Simulation summary

HSE06 ΔSCF on r2SCAN+rVV10 geometries gives a Ga atom (in C2H6Ga; bonded to H and C, and to 2 O of the surface) of the adsorbed product of the step O-GaEt2* → O-GaHEt* + CH2=CH2 (earlier: GaEt3 binds at O-H and loses Et as C2H6) on α-cristobalite SiO2(101) slab with single (Q3) silanols at a coverage of 4.9 nm⁻² (adsorbate coverage of 0.61 per nm²) (remark: not checked against measurements; the product may have lower forms) a gallium 2p3/2 core-level binding-energy shift relative to gas-phase TEG Ga bonded to 3 C of 0.51 eV.
r2SCAN+rVV10 predicts that CF adsorbed on Si(100)-(2×1), with one OH and one H on each dimer, and every OH on the same side of the row (coverage 0.85 per nm², intact) (remark: the surface is metastable, as it has a lower form; at best metastable, as a reacted form is lower in r2SCAN+rVV10) has a closest bonding distance of adsorbate C to surface Si of 1.99 Å, a d_min(H···F) for O-H···F hydrogen bonds donated by the surface of 2.16 Å and a largest change in d(C–F) from the free to the adsorbed molecule of 0.075 Å.
r2SCAN on r2SCAN+rVV10 geometries gives a Si atom (in Cl5Si2; bonded to 2 Cl and Si, and to S of the surface) of the adsorbed product of the step S-H* + Si2Cl6 → S-Si(SiCl3)Cl2* + HCl (SiCl3 = trichlorosilyl) on zinc-blende ZnS(110) at one H2S per top Zn, of which 1/3 have split into SH and H (adsorbate coverage of 0.82 per nm²) (remark: the surface is metastable, as it has a lower form; the product may have lower forms) a Si Bader charge (ground state) of 2.27 e, an atoms-in-molecules (AIM) charge on Si with the core vacancy present and its charge counted of 1.02 e and a Bader electron gain ΔN of the adsorbate in response to core ionization (overestimates the transferred charge) of 0.78.
DD-r2SCAN gives a carbon dopant on an oxygen site neighboring an yttrium dopant on a zirconium site in hafnium zirconium oxide (HfZrO4) (Pc) (chemically ordered alloy, most stable configuration at every charge state) (remark: the supercell may bias an open shell's anisotropy; not checked against measurements) a slope of defect formation energy vs. (001) biaxial tensile strain, charge state +2, Fermi level at VBM of -215 meV/% and a slope of defect formation energy vs. tensile strain, uniaxial stress along [100], charge +2, Fermi level at the valence band edge of -66 meV/%.
r2SCAN+rVV10 on r2SCAN geometries gives an extra Co atom in amorphous LaAlO3 (charge +1, Fermi level at mid-gap, mean over cells' lowest sites) (remark: not checked against measurements; a learned potential made the glass) a solution energy with bulk cobalt as the reference state of 1.20 eV and a solution energy relative to an isolated Co atom of -3.70 eV.
r2SCAN+rVV10 gives the band of the antisymmetric C-H stretch of CH3 bonded to In (4 modes per cell) at the reacting site after the step O-H* + InMe3 → O-InMe2* + CH4 on hydroxylated monoclinic HfO2(-111) with terminal and bridging OH densities of 2.3 and 2.3 nm⁻² respectively (lateral cell size 1.3 nm²) (remark: noisy force constants; the product may have lower forms) a longitudinal interatomic force constant (Cartesian IFC) of the bond of 30.7 eV/Å².
HSE06 predicts that C on Ge's site next to S on Ge's site in diamond-cubic Ge (Fd-3m) (at the measured lattice, charge +1, spin 1/2, about C3v symmetry, nucleus: Ge with 4 Ge at 2.45 Å, 5.76 Å from the atom with the most spin, mean of 3 alike) (remark: the isotropic part lacks core polarization) has a germanium-73 hyperfine tensor eigenvalue closest to zero of -2.58 MHz, an intermediate-magnitude principal value of the ⁷³Ge hyperfine tensor of -2.81 MHz and a principal component of A(⁷³Ge) with the largest absolute value of -5.39 MHz.
HSE06 gives a scandium dopant on an aluminum site neighboring a titanium dopant on an aluminum site in aluminum nitride (AlN) (charge 0, spin 1/2, about Cs symmetry, nucleus: Ti with 4 N at 1.96 to 2.04 Å, part of the defect and with the most spin) (remark: transition-metal guests' couplings missed their lab check; much of the isotropic part may be the PAW potential's error; the orbital term is left out, and may be large) an A_iso(⁴⁷Ti) of 35.5 MHz.
r2SCAN gives interstitial Ar in Ni3Si (Pm-3m) (another low site, Ar takes a site of Si and pushes that atom out, Ar next to 11 Ni and 2 Si, host Si/Ni displaced off the lattice sites, 0.51 Å from the nearest ideal Si site) a minimum Ar-Ni distance of 2.34 Å, a minimum Ar-Si distance of 2.43 Å and a shortest Ar–V_Ni distance of 2.9 Å.
collision-limit rate theory on PW6B95-D3(BJ)//ωB97X-D3(BJ) predicts that the gas-phase ligand exchange MgCp2 + AlCl3 → MgCpCl + AlCpCl2 (remark: not checked against measurements; no saddle was found, and the real rate may be far lower; the pair may be trapped as a complex) has a log10 of the upper-bound bimolecular rate constant in cm³/(molecule·s) at 100 °C (high-pressure limit) of -9.6, a log10 of the upper-bound bimolecular rate constant in cm³/(molecule·s) at 200 °C (high-pressure limit) of -9.6, a log10 of the upper-bound bimolecular rate constant in cm³/(molecule·s) at 300 °C (high-pressure limit) of -9.5 and a log10 of the upper-bound bimolecular rate constant in cm³/(molecule·s) at 400 °C (high-pressure limit) of -9.5.
HSE06 on r2SCAN geometries predicts that an O atom (bonded to 2 In and 1 Ga; 3.46 Å from the defect) at interstitial H (charge -1; as a hydroxyl; nearest metals In at 2.6 Å, Ga at 2.7 Å, In at 2.8 Å, Ga at 2.8 Å and In at 2.8 Å) in amorphous In-Ga-Zn oxide (In:Ga:Zn = 2:2:1) (remark: such values missed their lab check; a learned potential made the glass; metals trap two of the electrons, and in HSE06 such forms are almost never as stable as charge +1; includes a lasting rearrangement of the glass) has a NQCC C_Q for ¹⁷O of 5.66 MHz.
r2SCAN gives a Zn atom (bonded to 4 O at 2.00 to 2.07 Å) in a-InGaZnO (In:Ga:Zn = 5:1:6) (no defects, quench #5) (remark: such values missed their lab check; a learned potential made the glass) a ⁶⁷Zn quadrupole coupling C_Q (eQV_zz/h) of 31.7 MHz and a quadrupole asymmetry parameter η of 0.09.
rev-vdW-DF2 gives TiBr4 adsorbed on Al-terminated γ-TiAl(110) precovered with 3.7 CH3CH(CH2)CH3 per nm² (simulation cell of 1.37 nm² in the surface plane) (remark: the surface itself rearranges; the program warned about an electronic state; an adsorbed state may be short-lived; may include a further rebuilding of the surface) a maximum Ti-Br bond length within the adsorbate of 2.35 Å.
PBEsol on HSE06 geometries gives a manganese dopant on a silicon site in 3C-SiC (3C polytype, charge -1, spin 2, about Cs symmetry, nucleus: Si with 4 C at 1.83 to 1.89 Å, 3.11 Å from the atom with the most spin) a net spin within the atom's Voronoi cell of 0.031 electrons.
TASK on r2SCAN geometries predicts that InP (F-43m) with Hf on 3.12% of the In sites (6.1×10²⁰ cm⁻³) (periodic array of neutral dopants, at the undoped r2SCAN+rVV10 lattice, no spin-orbit coupling) (remark: not checked against measurements) has a mean position of the minority-spin Hf d resonance in the conduction band with respect to the valence band top of 2.71 eV, a lower edge of the minority-spin Hf d resonance in the conduction band relative to the valence band maximum of 2.62 eV, an upper edge of the minority-spin Hf d resonance in the conduction band relative to the VBM of 2.86 eV, an occupation of the minority-spin Hf d state in the CB of 0.0 % and a Hf-projected weight of the minority-spin Hf d level within the conduction band of 38 %.
HISS predicts that oxygen vacancy in amorphous In2O3 (180-atom supercell, sample 5) (remark: a learned potential made the glass; not checked against measurements) has a migration energy for long-range transport measured from the global-minimum site, charge state +2 of 1.18 eV.